First-principles data

DFT-r2SCAN gives Cr8Al (space group I4/mmm) (remark: doubtful: it includes the strain energy of another functional's geometry) an energy of formation of 0.22 eV per atom.

HISS predicts that Ni2UP2 (space group I4/mmm, no. 139) (+2.25% uniaxial strain along [110]) has a net moment of 0.46 μB per atom.

DFT-r2SCAN gives Ti3MoCo2Si3 (space group Amm2) (+1% biaxial strain in the (001) plane) a density of states within about 0.2 eV of the Fermi level of 0.561 states/eV per atom, an energy relative to the unstrained cell of 2.959 meV/atom and a mean in-plane stress, positive in tension of 3.418 GPa.

HSE12s gives γ-manganous sulfide (space group P6_3mc, no. 186) (spins up-up-down-down) a theoretical band gap of 3.09 eV.